Calculated properties

formula	symmetry	system	method	result
tetragonal HgCu$_{2}$I$_{4}$	-	[110] axis strained uniaxially by -2.4%	GFN1-xTB (tight binding)	hole effective mass m$_{h}$* harmonically averaged over directions 1.247 mₑ; energy relative to the unstrained structure 2.091 meV atom⁻¹; tension-positive uniaxial stress -0.843 GPa
SnGa$_{8}$GeO$_{16}$	No. 2	biaxial ε$_{∥}$ = -1%, (010) plane	DFT-PBEsol	energy relative to the unstrained structure 2.055 meV atom⁻¹; mean in-plane stress (negative in compression) -2.801 GPa